Computed values

Formula, Symmetry, System, Functional, Remark, Result
KCeSe4(1 0 0) slab, No. 125, 6.3-Å-thick slab, GGA-PBEsol, -, electron affinity 4.0 eV
Ni5GaSe8, No. 119, "neutral vacancy on the nickel sublattice (6-fold site), supercell size: 28 atoms", HSE06 hybrid DFT, -, DOS within ~0.4 eV of E_F 0.458 states/eV per atom
D022 NbAl3, -, "indium-on-niobium substitution, dopant: In, 20%", HSE06 hybrid DFT, -, DOS within ~0.4 eV of E_F 0.336 states/eV per atom
Ti3V2Al, Cmmm, -, PET-MAD-S 1.6 (machine-learned potential), doubtful: it relaxed to a cell whose proportions differ from the given one's by over 8%, transverse wave speed c_T in a polycrystalline solid 2.838 km/s; Debye temperature from elastic constants 380.8 K
W4C3, No. 166, -, TM, doubtful: it includes the strain energy of another functional's geometry, E_form 0.1 eV per atom
MgSc4Al5, No. 123, -, PET-OMat-S (machine-learned potential), -, V/N 19 Å^3/atom
MgLaSn, No. 69, -, r2SCAN+SOC, -, V/N 29 Å^3/atom
PtAl4Ge, P4/mmm, "(101) surface, 13.8 Å film", DFT-LDA, -, work function 4.2 eV